{"compound": "FeCsF4", "space_group": "P4/nmm", "system": "neutral vacant Fe site (Va_Fe), periodic cell with 24 atoms", "method": "r2SCAN meta-GGA", "remark": "not the ground state", "average outward movement of the atoms coordinating the defect site [Å]": 0.274, "max. displacement of host atoms [Å]": 0.476}
{"compound": "La3AlO", "space_group": "Pm-3m", "system": "neutral Al vacancy, 40-atom cell", "method": "r2SCAN meta-GGA", "average outward movement of the atoms coordinating the defect site [Å]": 0.056, "max. displacement of host atoms [Å]": 0.056}
{"compound": "manganese tungstate", "space_group": "Cmcm", "system": "neutral vacant W site (Va_W), periodic cell with 36 atoms", "method": "HSE06 hybrid DFT", "remark": "not the ground state; doubtful", "average outward movement of the atoms coordinating the defect site [Å]": 0.365, "max. displacement of host atoms [Å]": 1.236}
{"compound": "ZnAu2PtBa6", "space_group": "R3", "system": "neutral vacant Ba site (Va_Ba) (site 1 of 2), periodic cell with 30 atoms", "method": "r2SCAN meta-GGA", "average outward movement of the atoms coordinating the defect site [Å]": -0.674, "max. displacement of host atoms [Å]": 2.584}